| Compound | Space group | Theory | Result |
|---|---|---|---|
| YScCr₂O₆ | R3, rhombohedral | r²SCAN+U | antiferromagnetic ordering temperature 34 K; magnetic ordering temperature in the mean-field approximation 60 K; θCW -53 K; spin-wave bandwidth 11 meV; spin-wave velocity along the fastest direction 3.3 km/s; minimum spin-wave velocity 1.5 km/s |
| Au₃Sn₂Ge₂ | C2/m, monoclinic | r2SCAN | CIELAB lightness L* 88; CIELAB a* (+ red, − green) 0.00; colour coordinate b* 1; C* value in CIELAB color space 1 |
| Rb₄B₉Se₉ | P1̄, triclinic | r²SCAN shifted to the HSE06 gap | static refractive index n(0) 2.03; electronic part of the relative permittivity (εel) 4.11; real part of the complex refractive index at 589 nm 2.11; long-wavelength birefringence 0.026; birefringence at a wavelength of 589 nm 0.030; constringence 16 |
| TlUO₃ | Pm3̄m, cubic | r²SCAN+U | net magnetic moment μ 0.00 μB per atom |
| Sc₂H₂BrCl₃ | P3m1, trigonal | r²SCAN+rVV10 | ⟨q_Bader⟩(Sc) 1.89 e; ⟨q_Bader⟩(H) -0.57 e; ⟨q_Bader⟩(Br) -0.60 e; ⟨q_Bader⟩(Cl) -0.68 e |
| YMgRhPd | F4̄3m, cubic | r2SCAN | R(450 nm) 44 %; R(550 nm) 56 %; R(633 nm) 64 %; R(650 nm) 66 % |
| MnCuAuGa | F4̄3m, cubic | r²SCAN with spin–orbit coupling | Mn orbital moment for magnetization along the a axis 0.003 μB; Cu orbital moment for magnetization along the a axis 0.003 μB; Au orbital moment for magnetization along the a axis 0.023 μB |
| C₄H₁₆B₁₀ | C2/c, monoclinic | r²SCAN with spin–orbit coupling | hole-band spin splitting 0.00 meV; linear-in-k valence-band spin-splitting parameter 0.00 eV Å; conduction-band spin splitting 0.00 meV; spin-splitting coefficient α for conduction electrons 0.00 eV Å |
| Sr2IF3 | C2/m | r²SCAN shifted to the HSE06 gap with spin–orbit coupling | static refractive index n(0) 1.72; electronic part of the relative permittivity (εel) 2.96; real part of the complex refractive index at 589 nm 1.75; long-wavelength birefringence 0.046; birefringence at a wavelength of 589 nm 0.053; constringence 33 |
| Swarts reagent (SbF₃) | P4/nmm, tetragonal | r²SCAN+rVV10 | me* (DOS) 3.5 m0; 300 K effective density of conduction-band states NC 1.6e+20 cm⁻³; gap to the next-higher conduction band 0.00 eV; mh* 0.56 m0; m*_DOS,h 0.65 m0; valence-band effective DOS at 300 K 1.3e+19 cm⁻³ |
| Mn₅Ga₃Ge₂ | Cmcm, orthorhombic | r2SCAN | formation enthalpy -0.12 eV atom⁻¹ |
| MgRh₃B | Imm2, orthorhombic | r2SCAN | magnetisation μ0M 0.081 T; spin polarization at the Fermi level -4 % |